{"compound": "monoclinic HfO2", "space_group": "P21/c", "system": "Lu_{Hf}, charge 0, spin 1/2, about C1 symmetry, nucleus: Hf with 7 O at 2.04 to 2.20 Å, 2.11 Å from the atom with the most spin", "method": "PBEsol on HSE06 geometries", "remark": "a lower, rearranged state exists; the isotropic part lacks core polarization", "A_iso(¹⁷⁷Hf) [MHz]": -13.0, "axial part (A∥ − A_iso)/2 of the ¹⁷⁷Hf hyperfine tensor [MHz]": -0.36}